YInI (space group P-3m1, No. 164) was studied in LDA (remark: doubtful: it includes the strain energy of another functional's geometry), where its formation energy equals -1.10 eV/atom.
Within SevenNet-0 (machine-learned potential), HfZr3Pb2As2 (space group P3m1, No. 156) (remark: without LO-TO splitting) is found to have a highest zone-center phonon of 200 cm-1.
K4CuAgSbBi (space group Cm) was studied in PBEsol, where its volume equals 33.1 Å³/atom.
Pd8Ge (space group I4/mmm, No. 139) was studied in optB88-vdW, where its formation energy equals -0.13 eV/atom.
Within r2SCAN, Ru3Co4Sn2 (space group P-3m1, No. 164) (on the lattice of Fe3Co4Sn2) is found to have a density of states within about 0.2 eV of the Fermi level of 0.945 states/eV per atom, a spin polarisation near the Fermi level of -24.40 % and a largest spin moment on one atom of 1.716 μB.
Gd2Rh3Al (space group R-3m) (at 5 GPa) was studied in HSE06, where its volume equals 17.3 Å³/atom.
Within PBEsol+DMFT, MgMnCu4Zn2 (space group P4/mmm) (-3% biaxial strain in the (100) plane) is found to have a largest lasting moment of a d shell in the paramagnet of 3.236 μB and a largest instantaneous moment of a d shell of 3.411 μB.
Within LDA, Zr6MnSn2 (space group P-62m, No. 189) (remark: doubtful: it includes the strain energy of another functional's geometry) is found to have a formation energy of -0.40 eV/atom.
Tl2AgSb (space group Amm2, No. 38) was studied in mBEEF, where its density of states within about 0.2 eV of the Fermi level equals 0.315 states/eV per atom and its mean Fermi velocity equals 7.827 10⁵ m/s.
Fe3Ni (space group P63/mmc, No. 194) (at 8 GPa) was studied in PBEsol, where its magnetic moment equals 0.70 μB/atom.
Y7Ni2TeSe (space group Imm2, No. 44) (+1% uniaxial strain along [001], other dimensions held) was studied in SOGGA (remark: doubtful: the average over energy may be far from the value at the Fermi level itself, and can even change the other way), where its density of states within about 0.4 eV of the Fermi level equals 0.933 states/eV per atom.
Within PBEsol, ordered Fe3Si0.5Ge0.5 (space group P4/mmm, No. 123) (no spin) is found to have a density of states within about 0.2 eV of the Fermi level of 1.707 states/eV per atom and an energy relative to the ferromagnetic start of 177.3 meV per Fe atom.